Computed values

Formula & Symmetry & Case & Theory & Remark & Transition level ε(2−/3−) measured from the VBM [eV] & Transition level ε(2−/3−) measured down from the CBM [eV] \\
\hline
monoclinic ordered Sc$_{0.125}$Ga$_{0.875}$N & Cm, #8 & v$_\text{Ga}$ center, 4b position, fractional coordinates 0.34, 0.25, 0.17 & r2SCAN with HSE06 band edges & further charges may be stable & 2.44 & 0.94 \\